Calculated properties

compound; space group; theory; remark; result
Li3Ga3Te2O12; #3; r2SCAN; -; formation energy per atom -1.68 eV atom⁻¹
BaLaDyMgSeS4; #36; PBE; 4f moments left out; total magnetic moment per atom 0.00 Bohr magnetons per atom